Simulation summary

- Ga2AlBi3 (Pmm2): r²SCAN density 6.829 g/cm³, mean distance to the nearest neighbour 2.751 Å, lattice constant a 4.503 Å, lattice constant b 13.50 Å, lattice constant c 6.348 Å, mean distance from the Bi site to its 4 nearest neighbours 2.754 Å
- K₂AcSbSe₄ (P2/m): r²SCAN density 4.799 g/cm³, mean distance to the nearest neighbour 3.068 Å, lattice constant a 7.616 Å, lattice constant b 4.405 Å, lattice constant c 8.072 Å, β of the conventional cell 108.4 °
- SbGaO₃ (Pcca): HSE density 5.899 g/cm³, mean distance to the nearest neighbour 1.891 Å, lattice constant a 5.351 Å, lattice constant b 5.031 Å, lattice constant c 10.02 Å, mean distance from Sb to its 6 nearest neighbours 2.336 Å
- ordered Si₀.₂₅Ge₀.₇₅O₂ (P1): r²SCAN density 3.268 g/cm³, mean distance to the nearest neighbour 1.688 Å, lattice constant a 5.046 Å, lattice constant b 5.082 Å, lattice constant c 8.484 Å, mean distance from Ge to its 4 nearest neighbours 1.740 Å
- Cu₃Al (I4/mmm): r²SCAN density 7.488 g/cm³, mean distance to the nearest neighbour 2.554 Å, lattice constant a 3.612 Å, lattice constant c 7.399 Å, shortest distance from Cu to another atom 2.554 Å
- SrLaCu₂As₂ (P-3m1): r²SCAN density 6.361 g/cm³, mean distance to the nearest neighbour 2.682 Å, lattice constant a 4.190 Å, lattice constant c 8.643 Å, mean distance from the Cu site to its 3 nearest neighbours 2.423 Å
- PbHgSeTe (Cm): GGA-PBEsol density 7.985 g/cm³, mean distance to the nearest neighbour 2.778 Å, lattice constant a 7.564 Å, lattice constant b 4.391 Å, lattice constant c 15.59 Å, β of the conventional cell 99.18 °
- ordered In₀.₇₅Ga₀.₂₅As₀.₂₅P₀.₇₅ (R3m): r²SCAN density 4.827 g/cm³, mean distance to the nearest neighbour 2.495 Å, lattice constant a 4.132 Å, lattice constant c 40.63 Å, mean distance from the P site to its 4 nearest neighbours 2.515 Å